According to r²SCAN, the (110) surface of Ca2GeO4 (Pnma) (ending in GeO over 2 O and O) has an E_SS − E_V (filled surface states) of 0.93 eV, an empty surface state depth below E_C of 0.22 eV and an isotropic part of the surface stress tensor (positive for tension) of -0.1 N/m. At the r2SCAN with HSE06 band edges level, Sn(Bi) in monoclinic Bi2MgO4 (C2/m, No. 12) shows a zero-phonon line for hole capture in charge state -1 of 1.88 eV, a lattice relaxation energy for hole capture by the -1 charge state of 0.96 eV, a mean energy of the phonons coupled to hole capture by a centre of charge -1 of 42 meV, a lower-bound Huang-Rhys factor for capture of a hole by the defect with charge -1 of 22.6, a classical NMP hole-capture barrier (initial charge state -1) of 0.22 eV and a free-to-bound emission peak (radiative hole capture, initial q = -1) of 0.92 eV. According to r2SCAN+rVV10, the tetragonal carbon dioxide (100) surface (P4_2/mnm, No. 136) (terminated by O over C) has an isotropic part of the surface stress tensor (positive for tension) of 0.1 N/m. At the HSE06 level, the Zn(Si)–O(i) pair in silicon shows a complex binding energy (Zn(Si)⁰ + O(i)⁰ ⇌ (Zn(Si)–O(i))⁰, > 0 is attractive) of 0.84 eV, a complex binding energy (Zn(Si)⁻¹ + O(i)⁰ ⇌ (Zn(Si)–O(i))⁻¹, > 0 is attractive) of 0.21 eV and a complex binding energy (Zn(Si)⁻² + O(i)⁰ ⇌ (Zn(Si)–O(i))⁻², > 0 is attractive) of -0.13 eV. According to r2SCAN+rVV10, monoclinic BiGaTe (Cm, No. 8) has a V/N of 31 Å^3/atom. According to HSE06, the V(Cd)–V(Te) pair in cadmium telluride has a transition level (+2/0) above E_v of 0.10 eV and a transition level (+2/0) below E_c of 1.41 eV. According to r²SCAN, Cl on O's site next to N on O's site in α-Al2O3 (R-3c) (remark: Cl_O–N_O(+4) may not be converged; the host may rearrange around Cl_O–N_O(+4)) has a transition level (+4/+2) above E_v of -0.19 eV. At the r²SCAN level, the chalcopyrite MgSnP2 (110) surface (terminated by MgSnP2 over MgSnP2, from the bulk band edges) shows an EA of 3.9 eV. At the r²SCAN level, Cu as a dilute alloying solute in B27-titanium monoboride (remark: it replaces B; with a chemical potential of -1.79 eV for the replaced atom) shows a solution enthalpy referenced to the pure solute element of 1.58 eV. At the r2SCAN with HSE06 band edges level, Y(Zr) in monoclinic zirconium dioxide (in the growth that favours it most) (remark: further charges may be stable) shows an E_f(q = -1, E_F = E_VBM) of 2.71 eV. According to r2SCAN with HSE06 band edges, O vacancy in β-La2WO6 (P212121) (site 4a at 0.17 0.3 0.25, in the growth that favours it most) (remark: further charges may be stable) has a defect formation energy E^f for a mid-gap Fermi level of -1.25 eV. According to HSE06, C(O) in alpha-pentalithium aluminate (site 8c at 0.01 0.51 0.75) (remark: further charges may be stable) has a transition level (+4/+2) above E_v of 1.91 eV, a transition level (+4/+2) below E_c of 4.72 eV, a transition level (+2/0) above E_v of 2.16 eV, a transition level (+2/0) below E_c of 4.47 eV, an acceptor level (0/−1) above E_v of 4.36 eV and an acceptor level (0/−1) below E_c of 2.27 eV. According to r2SCAN with HSE06 band edges, Li(Zn) in monoclinic HgZnS2 (Cm, No. 8) (site 2a at 0.75 0 0.24) (remark: further charges may be stable) has a transition level (+1/−1) above E_v of 0.12 eV and a transition level (+1/−1) below E_c of 1.40 eV. According to PBE0, La on Zr's site next to P on Si's site in ZrSiO4 (I41/amd) has a complex binding energy (La(Zr)⁰ + P(Si)⁺¹ ⇌ (La(Zr)–P(Si))⁺¹, > 0 is attractive) of 0.27 eV, a complex binding energy (La(Zr)⁻¹ + P(Si)⁺¹ ⇌ (La(Zr)–P(Si))⁰, > 0 is attractive) of 0.49 eV and a complex binding energy (La(Zr)⁻¹ + P(Si)⁻¹ ⇌ (La(Zr)–P(Si))⁻², > 0 is attractive) of 0.10 eV. At the DD-RSH-CAM level, Mo(V) in scheelite-type yttrium orthovanadate shows a donor level (+1/0) above E_v of 3.96 eV and a donor level (+1/0) below E_c of 1.75 eV. According to r2SCAN with HSE06 band edges, Ta(Hf) in orthorhombic RbHfF5 (Cmce, No. 64) has a PL FWHM (300 K, hole capture, initial charge 0) of 0.82 eV. At the r2SCAN with HSE06 band edges level, As(i) in cubic InAl3As4 (P-43m, No. 215) (remark: further charges may be stable) shows a transition level (+1/−1) above E_v of 1.23 eV and a transition level (+1/−1) below E_c of 0.95 eV. At the r²SCAN level, the tetragonal Sc2Mg2PdPt2Zn (112) surface (P-4m2, No. 115) (terminated by Sc2Mg2PdPt2Zn over Sc2Mg2PdPt2Zn) shows a specific surface energy of 1.3 J/m2. According to r²SCAN, the tetragonal TbNi2B2C (101) surface (I4/mmm, No. 139) (terminated by Tb over Ni and, on the other side, terminated by Ni over B) has an average surface energy of 2.35 J/m2 and an isotropic part of the mean tensile surface stress of 0.9 N/m. According to HSE06 on a learned potential's paths, Zr(i) diffusion in scheelite-type zirconium germanate (ion charge: 4, path: the easiest) has a diffusion barrier of 3.26 eV. According to r2SCAN+rVV10, trigonal Li2Pb2NpO6 (P-3, No. 147) has a single-layer electron affinity of 2.54 eV, a net magnetic moment of the monolayer of 1 μB per formula unit, a monolayer thickness excluding van der Waals radii of 4.95 Å, a monolayer strain on release from the crystal of -0.5 %, a bulk layer spacing d of 7.00 Å and a shortest distance between atoms in adjacent layers of 3.72 Å. According to r²SCAN, a dilute Al solute in U2Co21B6 (Fm-3m) (remark: it replaces Co) has a heat of solution ΔH_sol at the solubility limit of 0.04 eV and a ΔV of 1.4 Å³ per solute atom. At the r2SCAN+rVV10 level, the monoclinic Mg2Sn2AsP3 (11-1) surface (C2, No. 5) (terminated by MgSnP2 over MgSnAsP, from the bulk band edges) shows an EA of 3.9 eV. At the r2SCAN with HSE06 band edges level, P(i) in 2H-gallium phosphide shows a number of singly occupied orbitals in the +1 charge state of 0.00, a number of singly occupied orbitals in the 0 charge state of 1 and a number of singly occupied orbitals in the -1 charge state of 0.00. According to r²SCAN, the (101) surface of Mg2CoH5 (P4/nmm) (ending in Mg2H3 over 2 H) has an out-of-plane displacement of outer hydrogen atoms (positive away from the slab centre) of 0.08 Å and an out-of-plane displacement of outer magnesium atoms (positive away from the slab centre) of -0.23 Å. At the r2SCAN with HSE06 band edges level, P(Ga) in CuPt-ordered Ga2AsP (site 3a at 0 0 0) shows a zero-phonon line for electron capture in charge state +2 of 1.00 eV, a lattice reorganization energy λ (e⁻ capture, initial q = +2) of 0.28 eV, a mean phonon energy ħω for electron capture at q = +2 of 26 meV, a lower limit of the Huang-Rhys parameter for electron capture at q = +2 of 10.7, a classical CC-diagram barrier to nonradiative electron trapping by a defect of charge +2 of 0.48 eV and an emission peak energy for radiative electron capture in charge state +2 of 0.73 eV. At the HSE06 level, H(i) in zinc-blende aluminum nitride shows a transition level (+1/−1) above E_v of 3.11 eV and a transition level (+1/−1) below E_c of 1.44 eV. At the r2SCAN+rVV10 level, V(Cs)⁰ in rhombohedral Cs3In2Cl9 (R-3c, No. 167) (Cs-rich) shows an E_f (unrelaxed) of 6.63 eV. At the r²SCAN level, V(P)⁰ in NASICON-type AgSn2(PO4)3 (P-rich) shows an energy of formation of 13.0 eV. According to HSE06, Be on Ga's site next to Si on In's site in CuAu-I ordered InGaAs2 (P-4m2) (an ordered alloy) (remark: shallow levels aren't counted) has a charge state stable across the entire band gap of 0 e. According to DD-RSH-CAM, F(Te) in monoclinic Zn2TeSe (Cm, No. 8) (site 2a at 0.43 0 0.8) has a transition level (+1/−1) above E_v of 1.78 eV and a transition level (+1/−1) below E_c of 0.81 eV. According to r²SCAN, the orthorhombic La6PtAg5 (010) surface (Cmmm, No. 65) (terminated by Ag over Ag and 2 La) has an out-of-plane displacement of outer silver atoms (positive away from the slab centre) of -0.41 Å.